## LiZr2PTe2 (R-3m)
r2SCAN results
ΔEf: -1.3 eV/atom

## quartz-type BPO4 (P3_121, trigonal)
r2SCAN results
ΔEf: -2.5 eV/atom

## MgLiAs (Pnma, orthorhombic)
HSE06+D3 results
ΔEf: -0.9 eV/atom

## scheelite-type BiLiF4
r²SCAN+rVV10 results
ΔEf: -2.8 eV/atom

## Ag2Cs5Cl4 (I4/mmm, tetragonal)
vdW-DF3-opt2 results
ΔEf: -1.5 eV/atom

## Na3LiBe2F8 (C2/c)
r2SCAN results
ΔEf: -3.3 eV/atom

## AuCs2F (Pmmm, orthorhombic)
r2SCAN results
ΔEf: -1.6 eV/atom

## Au3KS2 (P-3m1, trigonal)
r2SCAN results
ΔEf: -0.5 eV/atom